[r2SCAN] ordered CoGa₀.₅Al₀.₅ (No. 123): electrons per atom (filled shells, Al 3p) = 2.3, band centre from the Fermi level (filled shells, Al 3p) = -4.40 eV